Calculated properties

r2SCAN+D4 gives a 2D slab of BiITe [P6₃mc] (1 layer) (remark: doubtful) a CBM depth below vacuum of 3.97 eV. DFT-PBE gives a (100) thin film of HfO₂ (about 8 Å thick, with Se for the outermost O) a CBM depth below vacuum of 4.79 eV.